Simulation summary

According to HSE06@PBE, a nanosheet of rhombohedral indium monoselenide (2-layer slab) has a calculated direct band gap of 1.676 eV. When bulk InSe (rhombohedral, R3m) is measured, the smallest direct gap is 1.35 eV.

According to DFT-PBE, a (11-20)-oriented film of MgSnAs2 (ca. 9 Å thick, in the ordered crystal's own setting, outermost As sites occupied by Sb) has a calculated direct band gap of 0.430 eV.

According to DFT-PBEsol, N_S (next to 1 Mo and 2 Re) in MoReS2Te2 (Imm2) (25% N substitution) (remark: doubtful: the average over energy may be far from the value at the Fermi level itself, and can even change the other way) has a density of states within about 0.4 eV of the Fermi energy of 0.471 states/eV per atom.

At the HSE06@PBE level, β-InGaO3 shows a calculated direct band gap of 3.422 eV. Measurements on it find a band gap of 3.3 eV (β-Ga2O3 type, approximate).

At the RPBE level, RhPt (P4/mmm) (remark: doubtful: it includes the strain energy of another functional's geometry) shows a heat of formation of 0.04 eV atom⁻¹.

According to DFT-PBE, the (11-20) B2NP surface (P3m1) (thickness t = 8.6 Å) (remark: doubtful: it includes the strain energy of another functional's geometry) has a specific surface energy of -0.21 J/m2.

At the DFT-PBE level, AlSiGeTaO8 (I-4m2) (remark: doubtful: it includes the strain energy of another functional's geometry) shows a ΔH_mix relative to AlSi2TaO8 (I-4m2) and AlGe2TaO8 (I-4m2) of -15.88 meV/atom.

According to RPBE, HfGeO4 (Cmmm) has an electron effective mass m* of 0.33 m0.

At the DFT-PBEsol level, YCu2 (Imma) shows a density of states within about 0.4 eV of the Fermi energy of 0.640 states/eV per atom.

At the r2SCANh level, C_N (site 1 of 5) in YSc3AlN5 (R3m) (on 1 of 15 sublattice sites) (remark: doubtful) shows a total spin moment per cell of 0.333 μB and a largest local spin magnetic moment μ_spin of 0.194 μB.

According to DFT-PBE, In5AlP2As4 (Pm) has a calculated highest occupied to lowest unoccupied eigenvalue gap of 0.000 eV.

At the DFT-PBEsol level, the (110) Co2Ag surface (I4/mmm) (thickness t = 7.5 Å) shows a net spin moment of 1.14 μB/atom.

According to DFT-PBEsol, the (10-10) surface of Sc2InN3 (P-3m1) (11.3 Å film) has a calculated direct band gap of 0.424 eV.

At the DFT-PBEsol level, MgHgZnTe3 (P3m1) shows a hole eff. mass (directional harmonic avg.) of 0.115 m0, an arithmetic mean of the Voigt and Reuss shear moduli of 14.88 GPa, an aggregate Young's modulus Y (VRH) of 39.89 GPa, an elastic tensor component C11 of 64.78 GPa and an elastic tensor component C12 of 30.33 GPa.

According to DFT-r2SCAN, GaAlSb2 (P-4m2) has a volume per atom of 29.2 Å3/atom.

At the HSE03 level, the (11-20) surface of Pb4S3Se (R-3m) (10.5 Å film) shows an ionisation energy of 4.54 eV.